With TASK, we obtain for an O vacancy in the interfacial region of orthorhombic Hf0.5Zr0.5O2(100) on amorphous SiO2 (4.5 Å into orthorhombic Hf0.5Zr0.5O2 from interface 2, site bonded to 1 Hf + 2 Zr) (remark: one site in one model; shallow levels aren't counted) a preferred charge state with E_F at the top of the valence band of orthorhombic Hf0.5Zr0.5O2 of 2 e and a lowest-formation-energy charge state at the CBM of orthorhombic Hf0.5Zr0.5O2 of -2 e.